Computed values

PET-MAD-S 1.6 (machine-learned potential) predicts that NW in P63mc (-3.6% biaxial strain parallel to (0001), zero out-of-plane strain) (remark: without LO-TO splitting) has a highest Γ-point phonon frequency of 807 cm⁻¹.
EAM (force field) predicts that Co2FePd in P2/m (remark: without LO-TO splitting) has a highest Γ-point phonon frequency of 282 cm⁻¹.
GGA-PBE gives Bi5Hf3La in P-62m (at a pressure of 1.5 GPa) an average volume per atom of 39.3 Å³ per atom.
GGA-PBEsol gives Au2CuSn3 in C2/m (-2.4% equibiaxial strain in (100)) a N(E) within ~0.4 eV of E_F of 0.360 states/eV per atom, an elastic strain energy of 11.74 meV atom⁻¹ and a mean biaxial stress (tension positive) of -3.721 GPa.
PET-OMat-S (machine-learned potential) gives MoN2Ti in P-6 (-1% uniaxial strain parallel to [1-100]) an elastic strain energy of 0.994 meV atom⁻¹ and a uniaxial stress (+ tensile, − compressive) of -3.163 GPa.
PBE+D3(BJ) gives CuO2Sn in P4mm a bulk modulus B_0 of 40 GPa.
PBE+D3(BJ) gives ordered W0.25Mo0.75S2 in P-6m2 (-1.5% uniaxial strain parallel to [11-20]) a hole effective mass (harmonic mean over directions) of 0.746 m0, an elastic strain energy of 2.882 meV atom⁻¹ and a uniaxial stress (+ tensile, − compressive) of -3.505 GPa.
rSCAN gives ordered AlP0.875As0.125 in Cm (keeping the Ga8P7As lattice) (remark: doubtful) an effective mass of electrons of 0.23 m0.